Computed values

compound  space group  system  functional  remark  formation energy [eV]
Ba2In2O5  C2/c, monoclinic  Vac(Ba)[0] center (site 2 of 2), 36-atom cell, from the pure elements  vdW-DF2  doubtful: it includes the strain energy of another functional's geometry  8.0
AlTiTaO6  P42nm  neutral Ta-on-Al antisite, 36-atom cell, from the pure elements  LDA  doubtful: it includes the strain energy of another functional's geometry  1.4
VNi7  Fm-3m, cubic  neutral antisite vanadium on the Ni sublattice (next to 12 Ni), 32-atom cell, Ni-rich  MACE-MPA-0 (machine-learned potential)  -  -1.1
Zr5Si2As  Fmmm, orthorhombic  Vac(As)[0] center, 32-atom cell, from the pure elements  HSE06  doubtful: it includes the strain energy of another functional's geometry  5.9
NbCoTe2  P3m1  neutral Te vacancy (4-fold site), 36-atom cell, from the pure elements  r²SCAN+rVV10  -  2.6
Co3Pd2Ni5  Cm, monoclinic  Co(Pd)[0] center (next to 5 Co, 3 Ni and 5 Pd), 30-atom cell, from the pure elements  HSE06  doubtful: it includes the strain energy of another functional's geometry  -0.8
Ti2WNi  P4/mmm, tetragonal  Vac(W)[0] center, 32-atom cell, from the pure elements  PBEsol  -  2.0
Cs2NaTlF6  Fm-3m, cubic  Vac(Na)[0] center, 40-atom cell, from the pure elements  PBEsol  -  6.3
LaY3Te4  Cmmm  neutral Te vacancy (next to 1 La and 5 Y), 48-atom cell, from the pure elements  rev-vdW-DF2  doubtful: it includes the strain energy of another functional's geometry  3.2
HgP2  P-3m1, trigonal  Vac(Hg)[0] center, 27-atom cell, P-rich  LDA  doubtful: it includes the strain energy of another functional's geometry  0.7
HfTiPt2Se8  C2  neutral Hf-on-Pt antisite (site 2 of 2), 36-atom cell, from the pure elements  r²SCAN+D3(BJ)-ATM+SOC  doubtful: it includes the strain energy of another functional's geometry  -3.3
Hf2TiGe2  P4/mbm, tetragonal  C(i)[0] center, 30-atom cell, from the pure elements  r²SCAN+SOC  doubtful: it includes the strain energy of another functional's geometry  -1.5
Cd5ZnS5Te  P3m1, trigonal  Vac(S)[0] center (site 2 of 5), 36-atom cell, from the pure elements  MACE-MPA-0 (machine-learned potential)  -  2.7
PdAl3  Pnma  neutral Al vacancy (site 2 of 2), 32-atom cell, Pd-rich  SCAN+rVV10  doubtful: it includes the strain energy of another functional's geometry  0.8
TiCrAs  P-62m  neutral Cr-on-As antisite (next to 3 Cr and 6 Ti), 27-atom cell, from the pure elements  HSE06  doubtful: it includes the strain energy of another functional's geometry  4.0
Ga4AlN4P  Imm2  neutral P vacancy, 50-atom cell, from the pure elements  r²SCAN  -  -0.3
Ga3Al5N7As  Cm  neutral Al vacancy (site 5 of 5), 32-atom cell, from the pure elements  r²SCAN  -  7.3
MgNbGa2  P4/mmm, tetragonal  Vac(Nb)[0] center, 32-atom cell, from the pure elements  optPBE-vdW  doubtful: it includes the strain energy of another functional's geometry  -0.6
TiAlTa2C4  P2/m  neutral Ti-on-Al antisite, 32-atom cell, from the pure elements  HSE06  doubtful: it includes the strain energy of another functional's geometry  -2.9
ordered Ta0.8125Nb0.1875  Amm2, orthorhombic  Vac(Ta)[0] center (site 3 of 7), 32-atom cell, Ta-rich  PBEsol  -  3.0
InGa3P3Sb  Pmm2, orthorhombic  Vac(In)[0] center, 32-atom cell, from the pure elements  PBEsol  -  1.3
LaY4Se5  R-3m, rhombohedral  H(i)[0] center, 30-atom cell, from the pure elements  BLYP  doubtful: it includes the strain energy of another functional's geometry  0.0
Ba5In2Sn  Fmmm, orthorhombic  In(Sn)[0] center, 32-atom cell, from the pure elements  r²SCAN  -  0.9
Hf2Ta2C3  R3m, rhombohedral  Ta(Hf)[0] center (3-fold site), 28-atom cell, from the pure elements  PET-OMat-S (machine-learned potential)  -  0.3